## ScZrPtPd, (110) film, about 9 Å thick, with copper in place of the outermost palladium
HSE06 results
computed band gap: 0.00 eV

## chalcopyrite MgSiAs₂, Ag_Si center, on 1 of 16 sublattice sites
r²SCAN+D3(BJ) results
net spin moment of the cell: 3 μB
largest spin moment on one atom: 0.265 μB

## CsZnBr3 (space group C2/m)
HSEsol results
computed band gap: 4.92 eV

## Ba2CrNbO6 (space group Fm-3m)
mBEEF results
remark: not the ground state
computed widest gap near the Fermi level: 2.011 eV
computed gap between filled and empty levels: 2.011 eV

## Ti₂Mo₅ (space group #166)
r²SCAN+rVV10+SOC results
density of states within about 0.4 eV of the Fermi level: 0.765 states/eV per atom

## Ta2TiSi3C6 (space group P3m1), N substituting for C (site 5 of 6), 1 in 18
HSE03+SOC results
density of states within about 0.4 eV of the Fermi level: 0.247 states/eV per atom

## Mg3HfZr2Ni3 (space group Amm2)
MVS results
density of states within about 0.4 eV of the Fermi level: 0.772 states/eV per atom

## GeS₂ (space group #43)
PBEsol results
computed smallest direct gap: 2.427 eV